a shorted capacitor of polar (Pca21) Hf0.5Zr0.5O2 (001) between O-ended RuO2(100) electrodes, 8 cation planes thick, ordered alloy, rutile RuO2 strained to fit the film, abrupt single-domain model, polarization counted from cubic fluorite, with 1 O added for each outermost cation at its top interface / TASK on r²SCAN+rVV10 geometries (remark: not checked against measurements; carriers spilled into the film in r2SCAN+rVV10, so barriers and fields reflect a pinned band edge, not the interface; sensitive to spin; such voltages were far off in lab checks, mostly with the wrong sign) / built-in voltage (ΦBn,top − ΦBn,bottom)/q at D = 0 1.90 V
shorted Hf₀.₅Zr₀.₅O₂-based FeCAP (Pca21 phase, (111) orientation) with Pt(111) electrodes, 6 cation planes thick, ordered alloy, fcc Pt strained to fit the film, abrupt single-domain model, polarization counted from cubic fluorite, with Si in place of all the outermost cations at its top interface / RPBE on r²SCAN+rVV10 geometries (remark: not checked against measurements; an electrode reconstructed; rough, as the potential in the film isn't linear; such voltages were far off in lab checks, mostly with the wrong sign) / built-in voltage (ΦBn,top − ΦBn,bottom)/q at D = 0 0.56 V
(0001)-oriented wurtzite AlN between shorted (111)-oriented platinum electrodes, 8 cation planes thick, fcc Pt strained to fit the film, single domain, with 1/3 F added for each outermost cation at its top interface / PBEsol on r²SCAN+rVV10 geometries (remark: not checked against measurements; an electrode reconstructed; an interface reacted; such voltages were far off in lab checks, mostly with the wrong sign) / built-in voltage (ΦBn,top − ΦBn,bottom)/q at D = 0 -0.47 V
a shorted capacitor of wurtzite Al0.67Sc0.33N (0001) between Mo(110) electrodes, 8 cation planes thick, ordered alloy with zigzag chains of the rarer cation, bcc Mo strained to fit the film, abrupt single-domain model, with Sc in place of all the outermost cations at its top interface / r²SCAN+rVV10 (remark: not checked against measurements; carriers spilled into the film in r2SCAN+rVV10, so barriers and fields reflect a pinned band edge, not the interface; such voltages were far off in lab checks, mostly with the wrong sign) / built-in voltage (ΦBn,top − ΦBn,bottom)/q at D = 0 -0.36 V
shorted Hf₀.₅Zr₀.₅O₂-based FeCAP (Pca21 phase, (111) orientation) with Rh(111) electrodes, 6 cation planes thick, ordered alloy, fcc Rh strained to fit the film, abrupt single-domain model, polarization counted from cubic fluorite, with 1/2 O removed and 1/2 F added for each outermost cation at its top interface / TASK on r²SCAN+rVV10 geometries (remark: not checked against measurements; such voltages were far off in lab checks, mostly with the wrong sign) / built-in voltage (ΦBn,top − ΦBn,bottom)/q at D = 0 -0.24 V
zero-bias junction of FE Hf₀.₅Zr₀.₅O₂(001) (Pca2_1) with Ti-terminated TiN(111) on both sides, 8 cation planes thick, ordered alloy, rock-salt TiN strained to fit the film, abrupt single-domain model, polarization counted from cubic fluorite, with 1/2 F added for each outermost cation at its top interface / PBEsol on r²SCAN+rVV10 geometries (remark: not checked against measurements; sensitive to spin; such voltages were far off in lab checks, mostly with the wrong sign) / built-in voltage (ΦBn,top − ΦBn,bottom)/q at D = 0 0.09 V
(0001)-oriented wurtzite-type Al₀.₆₇Sc₀.₃₃N between Ru(0001) electrodes at zero bias, 8 cation planes thick, ordered alloy with zigzag chains of the rarer cation, hcp Ru strained to fit the film, abrupt single-domain model, with 1/3 N removed for each outermost cation at its top interface / TASK on r²SCAN+rVV10 geometries (remark: not checked against measurements; such voltages were far off in lab checks, mostly with the wrong sign) / built-in voltage (ΦBn,top − ΦBn,bottom)/q at D = 0 -0.56 V
(0001)-oriented wurtzite Al₀.₆₇Sc₀.₃₃N between shorted (111)-oriented platinum electrodes, 8 cation planes thick, ordered alloy with zigzag chains of the rarer cation, fcc Pt strained to fit the film, abrupt single-domain model, with Ru in place of the metal of the electrode's first plane at its top interface / TASK on r²SCAN+rVV10 geometries (remark: not checked against measurements; an electrode reconstructed; such voltages were far off in lab checks, mostly with the wrong sign) / built-in voltage (ΦBn,top − ΦBn,bottom)/q at D = 0 -0.37 V
shorted FeCAP made of (001)-oriented Pca21 Hf₀.₅Zr₀.₅O₂ and Mo(110) electrodes, 8 cation planes thick, ordered alloy, bcc Mo strained to fit the film, abrupt single-domain model, polarization counted from cubic fluorite, with W in place of all the outermost cations and 1 O added for each outermost cation at its top interface / PBEsol on r²SCAN+rVV10 geometries (remark: not checked against measurements; such voltages were far off in lab checks, mostly with the wrong sign) / built-in voltage (ΦBn,top − ΦBn,bottom)/q at D = 0 0.51 V